DFT results

Compound; Space group; Method; Lowest zone-center optical phonon frequency (negative if imaginary) [cm-1]
PtTiS2Se2; P-3m1; rVV10; 32.52
NiAs-type NbS; P63/mmc; AM05; 156.4